{"compound": "monoclinic VTi2WC4", "space_group": "C2/m", "method": "PET-OMAD-S (machine-learned potential)", "heat of formation [eV atom⁻¹]": -0.65}
{"compound": "tetragonal ordered Si0.75Ge0.25S2", "space_group": "I-42m", "method": "HSE06+D3(BJ)", "remark": "doubtful: it includes the strain energy of another functional's geometry", "heat of formation [eV atom⁻¹]": -0.71}
{"compound": "monoclinic Ti2Ga2O7", "space_group": "P21/c", "method": "r2SCAN+D3(BJ)-ATM", "heat of formation [eV atom⁻¹]": -2.68}
{"compound": "monoclinic AlGaZn3N4", "space_group": "Cc", "method": "r2SCAN", "heat of formation [eV atom⁻¹]": -0.42}
{"compound": "tetragonal ThNAt", "space_group": "P4/nmm", "method": "r2SCAN+rVV10", "remark": "doubtful: it includes the strain energy of another functional's geometry", "heat of formation [eV atom⁻¹]": -2.10}
{"compound": "Sr2Bi2O2S3", "space_group": "C2/m", "method": "r2SCAN", "heat of formation [eV atom⁻¹]": -1.73}
{"compound": "orthorhombic ordered Ba0.5Sr1.5SnO4", "space_group": "Amm2", "method": "PBEsol", "heat of formation [eV atom⁻¹]": -2.49}
{"compound": "trigonal Pt2ScLaGe2", "space_group": "P-3m1", "method": "PBEsol", "heat of formation [eV atom⁻¹]": -1.13}